First-principles data

Within r2SCAN+U, SrBiFeTiO6 (R3) is found to have an elastic stiffness C15 of -4.2 GPa.
C10H7Br2NO2 (P-1, #2) was studied in r2SCAN+rVV10, where its elastic stiffness C44 equals 3.6 GPa, its elastic stiffness C55 equals 10.7 GPa, its elastic stiffness C66 equals 2.6 GPa, its elastic stiffness C14 equals 1.8 GPa, its elastic stiffness C15 equals 9.6 GPa and its elastic stiffness C16 equals 1.5 GPa.
Sc4Rh3Au (Pmmm, #47) was studied in r²SCAN, where its elastic stiffness C44 equals 13.4 GPa, its elastic stiffness C55 equals 51.4 GPa and its elastic stiffness C66 equals 52.5 GPa.
Ag2OF3 (P-1, #2) was studied in r2SCAN+rVV10, where its elastic stiffness C24 equals -9.9 GPa, its elastic stiffness C25 equals 3.1 GPa, its elastic stiffness C26 equals 10.5 GPa, its elastic stiffness C34 equals -11.0 GPa, its elastic stiffness C35 equals 3.9 GPa and its elastic stiffness C36 equals 2.4 GPa.
Tl5Hg2I4Br5 (I4/mcm, #140) was studied in r2SCAN+rVV10, where its elastic stiffness C11 equals 30.2 GPa, its elastic stiffness C12 equals 14.5 GPa, its elastic stiffness C13 equals 16.2 GPa, its elastic stiffness C33 equals 32.2 GPa, its elastic stiffness C44 equals 7.5 GPa and its elastic stiffness C66 equals 9.0 GPa.
PdAg3 (I4/mmm, #139) was studied in r²SCAN, where its elastic stiffness C11 equals 149 GPa, its elastic stiffness C12 equals 102 GPa, its elastic stiffness C13 equals 111 GPa, its elastic stiffness C33 equals 145 GPa, its elastic stiffness C44 equals 57.6 GPa and its elastic stiffness C66 equals 47.3 GPa.
Ba2Ni(OH)6 (P2_1/c, #14) was studied in r2SCAN+U, where its elastic stiffness C44 equals 26.8 GPa, its elastic stiffness C55 equals 34.3 GPa, its elastic stiffness C66 equals 27.2 GPa, its elastic stiffness C15 equals -3.7 GPa, its elastic stiffness C25 equals -6.2 GPa and its elastic stiffness C35 equals 5.0 GPa.
AgCuS4 (P2/c, #13) was studied in r²SCAN, where its elastic stiffness C44 equals 16.0 GPa, its elastic stiffness C55 equals 33.3 GPa, its elastic stiffness C66 equals 17.6 GPa, its elastic stiffness C15 equals -0.3 GPa, its elastic stiffness C25 equals -4.0 GPa and its elastic stiffness C35 equals -2.4 GPa.
Within r2SCAN+U, Cr2MoF8 (C2/m, #12) is found to have an elastic stiffness C46 of 5.6 GPa.
TlGa(SeO4)2 (C2/m, #12) was studied in r²SCAN, where its elastic stiffness C46 equals 3.1 GPa.
Within r2SCAN+rVV10, KTlPb2Cl6 (R3, #146) is found to have an elastic stiffness C11 of 37.7 GPa, an elastic stiffness C12 of 27.5 GPa, an elastic stiffness C13 of 16.7 GPa, an elastic stiffness C33 of 12.9 GPa, an elastic stiffness C44 of 5.3 GPa and an elastic stiffness C14 of -3.5 GPa.
Ti3PdAu (I4mm, #107) was studied in r²SCAN, where its elastic stiffness C11 equals 180 GPa, its elastic stiffness C12 equals 123 GPa, its elastic stiffness C13 equals 113 GPa, its elastic stiffness C33 equals 202 GPa, its elastic stiffness C44 equals 72.1 GPa and its elastic stiffness C66 equals 72.8 GPa.
Within r2SCAN+rVV10, Bi2Ge3Te6 (R-3m) is found to have an elastic stiffness C11 of 87.6 GPa, an elastic stiffness C12 of 17.6 GPa, an elastic stiffness C13 of 22.0 GPa, an elastic stiffness C33 of 47.8 GPa, an elastic stiffness C44 of 27.0 GPa and an elastic stiffness C14 of -12.2 GPa.
Within r²SCAN, BaGa2Si2O8 (C2/c, #15) is found to have an elastic stiffness C11 of 140 GPa, an elastic stiffness C12 of 42.8 GPa, an elastic stiffness C13 of 66.9 GPa, an elastic stiffness C22 of 165 GPa, an elastic stiffness C23 of 55.3 GPa and an elastic stiffness C33 of 116 GPa.
Within r2SCAN+rVV10, titanium diselenide (TiSe2) (R-3m, #166) (remark: elastically unstable) is found to have an elastic stiffness C11 of 107 GPa, an elastic stiffness C12 of 23.2 GPa, an elastic stiffness C13 of 7.3 GPa, an elastic stiffness C33 of 31.1 GPa, an elastic stiffness C44 of -6.1 GPa and an elastic stiffness C14 of 0.8 GPa.
CaRh2GaGe (P4/nmm, #129) was studied in r²SCAN, where its elastic stiffness C11 equals 176 GPa, its elastic stiffness C12 equals 84.1 GPa, its elastic stiffness C13 equals 109 GPa, its elastic stiffness C33 equals 175 GPa, its elastic stiffness C44 equals 37.9 GPa and its elastic stiffness C66 equals 53.0 GPa.
Within r²SCAN, RbNaTiO3 (C2/c, #15) is found to have an elastic stiffness C46 of -0.9 GPa.
Sc2IrCuAl4 (Amm2) was studied in r²SCAN, where its elastic stiffness C11 equals 171 GPa, its elastic stiffness C12 equals 101 GPa, its elastic stiffness C13 equals 68.1 GPa, its elastic stiffness C22 equals 208 GPa, its elastic stiffness C23 equals 64.1 GPa and its elastic stiffness C33 equals 208 GPa.
cubic SrF2 (Fm-3m) was studied in r²SCAN, where its elastic stiffness C11 equals 128 GPa, its elastic stiffness C12 equals 47.8 GPa and its elastic stiffness C44 equals 32.9 GPa. In experiments on it, the C11 is 123.5 GPa (fluorite, single crystal, 300 K, ultrasonic), the C12 is 43.05 GPa (fluorite, single crystal, 300 K, ultrasonic) and the C44 is 31 GPa (single crystal).
Within r²SCAN, Y3AgGa3 (C2/m, #12) is found to have an elastic stiffness C46 of 5.1 GPa.
Within r2SCAN+rVV10, (O2)Sb(Cl2)F6 (P-1, #2) is found to have an elastic stiffness C44 of 11.9 GPa, an elastic stiffness C55 of 6.8 GPa, an elastic stiffness C66 of 8.8 GPa, an elastic stiffness C14 of 3.9 GPa, an elastic stiffness C15 of 3.5 GPa and an elastic stiffness C16 of 3.5 GPa.
Within r²SCAN, SrRh2SnAs (P4/nmm, #129) is found to have an elastic stiffness C11 of 147 GPa, an elastic stiffness C12 of 83.0 GPa, an elastic stiffness C13 of 97.6 GPa, an elastic stiffness C33 of 167 GPa, an elastic stiffness C44 of 52.1 GPa and an elastic stiffness C66 of 33.1 GPa.
CsNO3 (Pmmn) was studied in r²SCAN, where its elastic stiffness C44 equals 15.2 GPa, its elastic stiffness C55 equals 9.4 GPa and its elastic stiffness C66 equals 4.7 GPa.
Mg2HgSe3 (Cc, #9) was studied in r2SCAN+rVV10, where its elastic stiffness C11 equals 76.4 GPa, its elastic stiffness C12 equals 40.2 GPa, its elastic stiffness C13 equals 36.0 GPa, its elastic stiffness C22 equals 76.8 GPa, its elastic stiffness C23 equals 35.9 GPa and its elastic stiffness C33 equals 82.8 GPa.